Computed values

tetragonal Ca₂Ag₄ZnAl₃ (P-4m2) by r2SCAN => interband ε_2 at 0.5 eV 74, interband ε_2 at 0.75 eV 40, interband ε_2 at 1 eV 22, interband ε_2 at 1.25 eV 21, interband ε_2 at 1.5 eV 17, interband ε_2 at 2 eV 9.1